Computed values

unsaturated bond on a Ge atom bonded to three other Ge atoms, close to the interface of HfO$_2$ on Ge(001), 0.7 Å into the Ge from interface 2, the lower (001) face of Ge against HfO2, total charge 0, reaction: Ge-H + H2O → Ge-OH + H2 by r2SCAN (remark: one path at one site in one model; may include a change elsewhere in the stack; not checked against measurements) => forward barrier height 1.39 eV, back-reaction barrier, E$_b$,rev 1.65 eV, E$_{FS}$ − E$_{IS}$ -0.25 eV
N vacancy near the interface of Si$_3$N$_4$ deposited on the polar faces of Al$_{0.25}$Ga$_{0.75}$N, 1.4 Å into the amorphous Si3N4 from interface 2, the N face, (000-1), of Al0.25Ga0.75N against Si3N4, total charge +1, reaction: the N vacancy + H2 → 2 H on its cations by r2SCAN (remark: one path at one site in one model; the bonds that change differ from those named; the reactants have a lower arrangement; not checked against measurements) => forward barrier height 0.69 eV, E$_{FS}$ − E$_{IS}$ -0.46 eV
O vacancy near the interface of HfO$_2$/SiO$_2$ on Si(001), 0.3 Å into the Si from interface 1, the upper (001) face of Si against SiO2, total charge 0, reaction: Si-Si + NH3 → Si-NH2 + H-Si by HISS (remark: one path at one site in one model; the molecule starts bonded to another atom; not checked against measurements) => forward barrier height 4.09 eV, E$_{FS}$ − E$_{IS}$ 2.56 eV
intact Al-O bond near the interface of amorphous Al$_2$O$_3$ on single-layer MoS$_2$, 2.1 Å into the amorphous Al2O3 from interface 1, total charge 0, reaction: among the atoms of Al-O + HF, a step that breaks Al-O, Al-O, Al-O and O-H and forms Al-O, Al-O and O-H by HSE06+D3(BJ) (remark: one path at one site in one model; a more direct path may be much lower; may include a change elsewhere in the stack; not checked against measurements) => forward barrier height 0.49 eV, back-reaction barrier, E$_b$,rev 0.83 eV